DFT results

crystal  case  method  remark  reaction energy without zero-point or thermal corrections [eV]  reaction free energy ΔG(T = 200 °C, pi = 1 bar for each gas) [eV]  reaction free energy ΔG(T = 300 °C, pi = 1 bar for each gas) [eV]  reaction free energy ΔG(T = 400 °C, pi = 1 bar for each gas) [eV]
the reaction Ru(acac)3(g) + 2 AlH3(N(CH3)3)(g) → Ru(s) + 2 AlH2(acac)(g) + Hacac(g) + 2 N(CH3)3(g) + 1/2 H2(g)  Hacac: acetylacetone (enol), acac: acetylacetonate  r2SCAN+rVV10//rev-vdW-DF2  this method missed its lab check, putting depositions too far uphill  -2.98  -4.98  -5.37  -5.76
the reaction MoO2Cl2(g) + 3/2 Si2H6(g) → Mo(s) + SiCl2(g) + 2 SiO(g) + 9/2 H2(g)  -  optB88-vdW//rev-vdW-DF2  this method missed its lab check, putting depositions too far uphill  2.85  -0.36  -0.96  -1.57
reaction Mo((CH3)3CN)2(N(CH3)2)2(g) + 2 SiHCl3(g) + 3 H2(g) → MoSi2(s) + 2 CH3C(CH2)CH3(g) + 2 CH3NCH2(g) + 6 HCl(g) + 2 NH3(g)  -  RPBE//rev-vdW-DF2  this method missed its lab check, putting depositions too far uphill  3.89  -0.69  -1.61  -2.52
reaction 6 Al(CH3CH(CH2)CH3)3(g) + Ru(chd)(CO)3(g) → RuAl6(s) + C6H6(g) + 9 CH3CH(CH3)CH3(g) + 9 CH3C(CH2)CH3(g) + 3 CO(g) + H2(g)  chd: 1,3-cyclohexadiene  rev-vdW-DF2  this method missed its lab check, putting depositions too far uphill  0.25  -11.84  -14.16  -16.46
reaction Ir(MeCp)(chd)(g) + 24 H2O(g) → Ir(s) + 12 CO2(g) + 63/2 H2(g)  chd: 1,3-cyclohexadiene  rev-vdW-DF2  this method missed its lab check, putting depositions too far uphill  10.22  -4.74  -6.70  -8.76
reaction NbCp(CO)4(g) + 2 SiH3CH3(g) → NbSi2(s) + 5/3 CH3CCH(g) + 4 CO(g) + 7/6 H2(g) + 2 CH4(g)  -  r2SCAN+rVV10//rev-vdW-DF2  this method missed its lab check, putting depositions too far uphill  3.83  -0.16  -0.96  -1.74
reaction 3/2 [NiCl2]2(g) + SiCl4(g) + 5 H2(g) → Ni3Si(s) + 10 HCl(g)  -  RPBE//rev-vdW-DF2  this method missed its lab check, putting depositions too far uphill  -0.85  -2.19  -2.47  -2.75
reaction 13/3 TiSi2(s) + Ti(CH3CH(CH3)O)4(g) → 2 SiO2(s) + 20/3 SiC(s) + 16/3 TiC(s) + 14 H2(g)  -  r2SCAN+rVV10//rev-vdW-DF2  this method missed its lab check, putting depositions too far uphill  -7.43  -16.75  -18.05  -19.36
reaction 3 MoBr4(g) + 7 SiHCl3(g) + H2(g) → Mo3Si(s) + 6 SiBr2Cl2(g) + 9 HCl(g)  -  r2SCAN+rVV10//rev-vdW-DF2  this method missed its lab check, putting depositions too far uphill  0.59  -1.54  -1.97  -2.39
net ALD cycle Rh(CH2CHCH2)3 (g) + 15/2 HCHO (g) → Rh (s) + 9/2 C2H4 (g) + 15/2 CO (g) + 6 H2 (g)  -  RPBE//rev-vdW-DF2  this method missed its lab check, putting depositions too far uphill  2.04  -5.45  -6.75  -8.06
reaction 2 TiAl(s) + TiCl4(g) → TiAl2(s) + 2 TiCl2(s)  -  rev-vdW-DF2  this method missed its lab check, putting depositions too far uphill  -1.79  -0.57  -0.33  -0.10
reaction Ni(tmeda)Cl2(g) + 5 SiH2I2(g) → NiSi2(s) + tmeda(g) + 1/2 SiCl4(g) + 5/2 SiI4(g) + 5 H2(g)  tmeda: tetramethylethylenediamine  RPBE//rev-vdW-DF2  this method missed its lab check, putting depositions too far uphill  -1.69  -3.17  -3.43  -3.70
reaction Ta(CH3O)5(g) + 2 SiCl4(g) → TaSi2(s) + 5 CO(g) + 7/2 H2(g) + 8 HCl(g)  -  RPBE//rev-vdW-DF2  this method missed its lab check, putting depositions too far uphill  14.49  3.90  2.08  0.25
reaction 3 IrF6(g) + 19/2 SiH3N(CH3)2(g) → Ir3Si5(s) + 9/2 SiF4(g) + 19/2 HN(CH3)2(g) + 19/2 H2(g)  -  RPBE//rev-vdW-DF2  this method missed its lab check, putting depositions too far uphill  -42.97  -48.27  -49.42  -50.58
reaction 7 Al(CH3CH(CH2)CH3)3(g) + TiF4(g) → Al3Ti(s) + 4 Al(CH3CH(CH2)CH3)2F(g) + 13 CH3C(CH2)CH3(g) + 13/2 H2(g)  -  r2SCAN+rVV10//rev-vdW-DF2  this method missed its lab check, putting depositions too far uphill  8.62  -4.32  -6.63  -8.95
reaction 5 Mo(N(CH3)2)4(g) + 3 SiH4(g) → Mo5Si3(s) + 16 HN(CH3)2(g) + 4 CH3NCH2(g)  -  optB88-vdW//rev-vdW-DF2  this method missed its lab check, putting depositions too far uphill  -4.89  -13.06  -14.89  -16.69
reaction 2 [IrCl3]2(g) + 18 SiH2I2(g) → Ir4Si5(s) + 9 SiI4(g) + 4 SiHCl3(g) + 16 H2(g)  -  RPBE//rev-vdW-DF2  this method missed its lab check, putting depositions too far uphill  -20.54  -23.79  -24.37  -24.97
reaction RuH2(PF3)4(g) + Al(CH3)3(g) + 1/2 H2(g) → RuAl(s) + 4 PF3(g) + 3 CH4(g)  -  r2SCAN+rVV10//rev-vdW-DF2  this method missed its lab check, putting depositions too far uphill  -0.39  -3.29  -3.88  -4.46
reaction Pt(acac)2(g) + H2(g) → Pt(s) + 2 CH3C(O)CHCCH2(g) + 2 H2O(g)  acac: acetylacetonate  RPBE//rev-vdW-DF2  this method missed its lab check, putting depositions too far uphill  1.75  -0.34  -0.76  -1.17
reaction 3 [AlCl3]2(g) + 1/2 [ScI3]2(g) + 6 H2(g) → Al3Sc(s) + 3 AlCl2I(g) + 12 HCl(g)  -  rev-vdW-DF2  this method missed its lab check, putting depositions too far uphill  16.15  11.93  11.08  10.25
reaction 13/2 CoSi(s) + Co(CO)3(NO)(g) → 15/4 Co2Si(s) + 1/4 Si3N4(s) + 2 SiO2(s) + 3 C(s)  -  RPBE//rev-vdW-DF2  this method missed its lab check, putting depositions too far uphill  -9.12  -7.40  -7.07  -6.73
the reaction Ir(CH2CHCH2)3(g) + AlH3(N(CH3)3)(g) → IrAl(s) + 11/2 C2H4(g) + HCN(g) + 2 H2(g)  -  RPBE//rev-vdW-DF2  this method missed its lab check, putting depositions too far uphill  -0.42  -5.66  -6.64  -7.61
reaction Co(Me-amd)2(g) + Al(N(CH3)2)3(g) → CoAl(s) + 3 CH3NCH2(g) + 2 CH3CN(g) + C2H4(g) + 2 HCN(g) + 9/2 H2(g)  Me-amd: N,N'-dimethylacetamidinate  r2SCAN+rVV10//rev-vdW-DF2  this method missed its lab check, putting depositions too far uphill  9.29  0.68  -0.80  -2.28
reaction Rh(C2H4)2(acac)(g) → Rh(s) + 17/4 C(s) + CO2(g) + 15/4 CH4(g)  acac: acetylacetonate  r2SCAN+rVV10//rev-vdW-DF2  this method missed its lab check, putting depositions too far uphill  -3.89  -6.33  -6.79  -7.23